Compound; Space group; Case; Functional; Remark; Result
ordered Sr0.5Ca0.5Se1.5S0.5; Aem2; -; DFT (PBEsol); -; "longitudinal speed of sound in a polycrystal 4.449 km/s; transverse speed of sound in a polycrystal 2.522 km/s; elastic Debye temperature 288.3 K"
As2Li3Y; P-3m1; (10-10) slab, 10.9 Å thick layer; r2SCAN+SOC; -; surface energy 1.25 J/m²
Tl2HgSiTe4; I-42m; (001) surface, 10.5 Å film; DFT (r2SCAN); -; work function 5.10 eV
ordered AlTa0.5Nb0.5O4; Cm; P substituting for O (P_{O}) (site 6 of 8), x_P = 6.25%; DFT (r2SCAN); -; "calculated widest gap near the Fermi level 1.498 eV; calculated gap between filled and empty levels 1.127 eV"
CuFeZr3; C2/m; (100) slab, 3.9 Å thick layer; DFT (PBEsol); -; density of states within about 0.2 eV of the Fermi level 1.223 states/eV per atom
BBe4; P4/nmm; (100) slab, 5.0 Å thick layer; DFT (PBEsol); -; calculated band gap 0.00 eV
BaO3Si; P2_12_12_1; Lu substituting for Ba (Lu_{Ba}), x_Lu = 25%; DFT (r2SCAN); -; "mean distance from the doped site to its 7 nearest neighbours 2.559 Å; change in volume per atom 1.287 %"
Cl5CoLa4; C2/m; (100) slab, 16.0 Å thick layer; DFT (r2SCAN); -; surface energy 0.10 J/m²
Cu4Pd3Pt; Im-3m; -; DFT (r2SCAN); -; volume 13.3 Å³ per atom
CsRbPdSe2; Imm2; -; PET-OMAD-S (machine-learned potential); -; volume 30.0 Å³ per atom
KNaPdS2; Cmc2_1; -; hybrid DFT (HSE06); -; mean electron mass 0.71 electron masses
Ni2CuSn4; R-3m; (0001) surface, 8.6 Å film; DFT (r2SCAN); -; "mean distance to the nearest neighbour 2.556 Å; distance between the film's outermost nuclei 6.819 Å; shortest distance between two atoms 2.469 Å"
Cu2SiSe3; Imm2; (100) surface, 11.7 Å film; DFT-LDA; -; ionization potential 5.14 eV
GeNTa3; Cmcm; Bi substituting for Ge (Bi_{Ge}), 1 of 6 replaced; HISS; -; density of states within about 0.4 eV of the Fermi level 0.298 states/eV per atom
La2CuAl6Si4; R-3m; -; DFT (r2SCAN); -; density of states within about 0.4 eV of the Fermi level 0.261 states/eV per atom
ordered AgInS1.5Te0.5; C2; As substituting for Te (As_{Te}), x_As = 12.5%; hybrid DFT (HSE06); -; "calculated widest gap near the Fermi level 0.808 eV; calculated gap between filled and empty levels 0.808 eV; net spin moment of the cell 1 μB; largest spin moment on one atom 0.380 μB"
L12 MnNi3; Pm-3m; Ti substituting for Mn (Ti_{Mn}), 1 of 8 replaced; r2SCAN+rVV10; doubtful: it includes the strain energy of another functional's geometry; substitution energy -0.76 eV
ScNiSn; F-43m; -; DFT-LDA; -; energy of formation -0.67 eV per atom
SrEuMg2Bi4; Cmcm; -; MACE-MPA-0 (machine-learned potential); -; volume 31.9 Å³ per atom
AcBrFI; R3m; freestanding sheet, 3-layer slab; r2SCAN+D3(BJ)+SOC; -; hole mass (harmonic mean over directions) 0.669 m_e
MgO2Sn; Pmm2; Sb substituting for Sn (Sb_{Sn}) (site 1 of 2), 1 of 6 replaced; rVV10; -; "calculated widest gap near the Fermi level 1.223 eV; calculated gap between filled and empty levels 0.000 eV"
ordered GaAs0.5Sb0.5; Pmn2_1; Fe substituting for Ga (Fe_{Ga}) (next to 1 As and 3 Sb), 1 of 16 replaced; DFT (r2SCAN); doubtful: the moment doesn't fit the electron count, so bands are partly filled on this k-mesh; "net spin moment of the cell 4.778 μB; largest spin moment on one atom 3.462 μB"
TiNbTa4Ni2Al16; Fmm2; -; DFT (PBEsol); -; "density of states within about 0.4 eV of the Fermi level 0.492 states/eV per atom; energy of mixing from TiTa2NiAl8 and NbTa2NiAl8 in the Fmmm structure 0.821 meV/atom"
Cl2H2MgO; Pnma; (100) slab, 4.4 Å thick layer; DFT (PBEsol); -; electron affinity 2.43 eV
PScSeZr; R3m; -; r2SCAN+D3(BJ); -; density of states within about 0.4 eV of the Fermi level 0.312 states/eV per atom
Ba2CoLa2O12Te2; R-3; neutral Co on the La site (Co_{La}), supercell of 38 atoms; r2SCAN+rVV10; -; "net spin moment of the cell 10 μB; largest spin moment on one atom 2.848 μB"
SrB2C2; I4/mcm; -; r2SCANh; -; calculated band gap 0.98 eV
ordered In0.25Ga0.75P0.75Sb0.25; P3m1; (11-20) slab, 8.1 Å thick layer; mBEEF; doubtful: it includes the strain energy of another functional's geometry; surface energy 0.48 J/m²
Ca4Mg; P-42_1c; -; HISS; -; calculated band gap 0.00 eV
AlY6Zn5; Cmmm; (010) slab, 22.5 Å thick layer; DFT (r2SCAN); -; density of states within about 0.2 eV of the Fermi level 0.811 states/eV per atom
Li2PbF6; R3; neutral Li interstitial, 36-atom cell; TASK; -; "net spin moment of the cell 1 μB; largest spin moment on one atom 0.360 μB"
ZnAl; P4/mmm; (110) surface, 9.9 Å film; hybrid DFT (HSE06); doubtful; work function 4.47 eV